Computed values

According to r2SCAN on r2SCAN+rVV10 geometries, a surface Zr atom (bonded to 6 O, and to N of the adsorbate; 0.9 Å below the adsorbate-free surface's top heavy atom; one of 3 alike) beside reacted Zr(NMe2)4 (split into C6H18N3Zr (on O and Zr) and C2H6N (on Zr)) on clean monoclinic ZrO2(-111) surface (at a coverage of 0.75/nm²) (remark: other products may be lower) has a net Bader charge of the zirconium atom in the ground state of 2.61 e, a final-state partial charge on Zr from Bader analysis, including the charge of the core hole of 2.63 e and a spread of initial-state Zr 3d5/2 binding-energy shifts over like sites (maximum minus minimum) of 0.25 eV.